{"formula": "InGaP2(110)–Sc3Si5 interface", "xc": "r²SCAN", "interface energy [J/m²]": 0.0206}
{"formula": "P63mc InN(11-20) on P-4m2 InGaP2(100) [zincblende (110)]", "xc": "r2SCAN+rVV10", "work of separation [J/m²]": 1.44, "shortest distance across [Å]": 1.73, "interface dipole [eV]": -0.391}
{"formula": "two-layer TaMoS4 slab", "xc": "r2SCAN+rVV10", "remark": "this method failed a lab check: work of separation", "work of separation [J/m²]": 0.374}
{"formula": "Tb(0001) [P63/mmc]/Zn2SnO4(011) [Imma] [spinel (111)] interface, fit 2", "xc": "r2SCAN+rVV10", "remark": "this method failed a lab check: work of separation", "work of separation [J/m²]": 5.90}
{"formula": "TiO2(112) [I41/amd] on Si3Ge(110) [P-4m2] [diamond structure (100)]", "xc": "r2SCAN+rVV10 with HSE06 band edges", "valence offset (film less substrate) [eV]": -3.48, "conduction offset (film less substrate) [eV]": -0.714}
{"formula": "Ho2O3(110) [Ia-3] on CaF2(110) [Fm-3m]", "xc": "r2SCAN+rVV10 with HSE06 band edges", "remark": "4f levels left out", "valence offset (film less substrate) [eV]": 3.17, "conduction offset (film less substrate) [eV]": -0.787}
{"formula": "Hg0.0625Cd0.9375Se/ZnTe heterojunction, (001) orientation, at the in-plane lattice constant of GaSb", "xc": "HSE06+SOC", "electron barrier from the first layer into the second [eV]": 1.42, "hole barrier from the first layer into the second [eV]": -0.721, "calculated first layer's gap [eV]": 1.26, "calculated second layer's gap [eV]": 1.96}
{"formula": "Y2GeO5(20-1) [C2/c]/La2SiO5(010) [P21/c] interface", "xc": "r2SCAN+rVV10", "work of separation [J/m²]": 1.90, "shortest distance across [Å]": 2.24, "interface dipole [eV]": 0.349}
{"formula": "PrAlO3(01-12) [R-3c]/As2Te3(001) [C2/m] interface", "xc": "r2SCAN+rVV10", "shortest distance across [Å]": 1.72}
{"formula": "TaBa2O4", "sg": "#139", "xc": "r²SCAN", "mass that the first step takes up as Cu [%]": 35.3}
{"formula": "ZrO2(111) [Fm-3m] with a MoO2(010) [P21/c] overlayer, fit 2", "xc": "r2SCAN+rVV10 with HSE06 band edges", "remark": "this method failed a lab check: a barrier's change between two metals on one substrate", "electron barrier [eV]": 1.79, "hole barrier [eV]": 3.20}
{"formula": "HfGeO4(001) [I41/a] with a RhSi(100) [P213] overlayer", "xc": "r2SCAN+rVV10 with HSE06 band edges", "remark": "this method failed a lab check: a barrier's change between two metals on one substrate", "electron barrier [eV]": 1.24, "hole barrier [eV]": 5.00}
{"formula": "V3S(110) [I-42m]/CdTe(110) [F-43m] interface", "xc": "r2SCAN+rVV10", "shortest distance across [Å]": 2.72, "interface dipole [eV]": -0.716}
{"formula": "Ibam SiS2(010) on Pm-3m CsPbCl3(100)", "xc": "r2SCAN+rVV10", "work of separation [J/m²]": 0.225, "shortest distance across [Å]": 3.58, "interface dipole [eV]": 0.188}
{"formula": "AlInN2(100) [Pmc21] [wurtzite (11-20)] on RbLuO2(0001) [R-3m]", "xc": "r2SCAN+rVV10 with HSE06 band edges", "valence offset (film less substrate) [eV]": -1.74, "conduction offset (film less substrate) [eV]": -4.39}
{"formula": "As2Se3(010) [P21/c]/BAs(110) [F-43m] interface", "xc": "r2SCAN+rVV10", "work of separation [J/m²]": 0.289, "shortest distance across [Å]": 3.17, "interface dipole [eV]": -0.0458}
{"formula": "V(110)/YF3(010) stack", "xc": "r2SCAN+rVV10", "remark": "this method failed a lab check: a work of adhesion's change between two substrates", "work of separation [J/m²]": 0.700, "work of adhesion (at most twice the metal's surface energy) [J/m²]": 0.698, "contact angle [degrees]": 140}
{"formula": "P4/nmm SmSF(001) on Fm-3m K2S(111)", "xc": "r2SCAN+rVV10 with HSE06 band edges", "remark": "4f levels left out", "valence offset (film less substrate) [eV]": -1.73, "conduction offset (film less substrate) [eV]": -3.04}
{"formula": "CuAl2(110) [I4/mcm]/BaAgSb(11-20) [P63/mmc] interface, fit 3", "xc": "r2SCAN+rVV10", "remark": "this method failed a lab check: work of separation", "work of separation [J/m²]": 1.53}
{"formula": "Tl2PtCl6(111) [Fm-3m]/SiO2(001) [P41212] interface, fit 3", "xc": "r2SCAN+rVV10", "work of separation [J/m²]": 0.643, "shortest distance across [Å]": 2.08, "interface dipole [eV]": -2.68}
{"formula": "Pt(100) [Fm-3m]/PrOBr(001) [P4/nmm] interface, fit 2", "xc": "r2SCAN+rVV10", "shortest distance across [Å]": 2.56, "interface dipole [eV]": 1.17}
{"formula": "Hg0.4375Mg0.5625S/GaAs heterojunction, (110) orientation, at the in-plane lattice constant of Ge", "xc": "HSE06+SOC", "remark": "this method failed a lab check: barrier for electrons", "electron barrier from the first layer into the second [eV]": 0.478}
{"formula": "KH(100) [Fm-3m]/InP(110) [F-43m] interface", "xc": "r2SCAN+rVV10", "work of separation [J/m²]": 0.746, "shortest distance across [Å]": 1.84, "interface dipole [eV]": -4.06}
{"formula": "SnS/ZrSeS vdW heterojunction", "xc": "r2SCAN+rVV10", "binding energy [meV/Å²]": 17.2, "spacing [Å]": 3.23, "interface dipole [eV]": -0.365}